First-principles data

Ag2NaBr2I in #156
functional: HSE06
calculated largest energy gap near the Fermi level: 2.599 eV
calculated E_gap (HOMO-LUMO): 2.599 eV

PbAgLaSb in #129
functional: WC
density of states N(E) averaged over approximately E_F ± 0.4 eV: 0.564 states/eV per atom

Ta2CN in #156
functional: PBEsol
density of states N(E) averaged over approximately E_F ± 0.2 eV: 0.571 states/eV per atom

PbSb2O6-type strontium metaantimonate in #162, (11-20) slab, 8.0-Å-thick slab
functional: HSE06
calculated E_g (direct): 3.459 eV